At the r2SCAN level, hexagonal CaIr6Si4 (P-6m2, no. 187) shows a second-order elastic constant C11 of 399 GPa, a second-order elastic constant C12 of 168 GPa, a second-order elastic constant C13 of 180 GPa, a second-order elastic constant C33 of 370 GPa and a second-order elastic constant C44 of 115 GPa.
According to r2SCAN, orthorhombic YCuGa2 (Cmcm, no. 63) has a second-order elastic constant C11 of 124 GPa, a second-order elastic constant C12 of 92.1 GPa, a second-order elastic constant C13 of 50.8 GPa, a second-order elastic constant C22 of 140 GPa, a second-order elastic constant C23 of 67.2 GPa and a second-order elastic constant C33 of 178 GPa.
At the r2SCAN level, cubic ScNi4Pd (F-43m, no. 216) shows a second-order elastic constant C11 of 281 GPa, a second-order elastic constant C12 of 127 GPa and a second-order elastic constant C44 of 89.9 GPa.
At the r2SCAN level, monoclinic CaLaRu2Si4 (Pm, no. 6) shows a second-order elastic constant C44 of 65.2 GPa, a second-order elastic constant C55 of 54.0 GPa, a second-order elastic constant C66 of 72.9 GPa, a second-order elastic constant C15 of -8.2 GPa, a second-order elastic constant C25 of 16.6 GPa and a second-order elastic constant C35 of -15.6 GPa.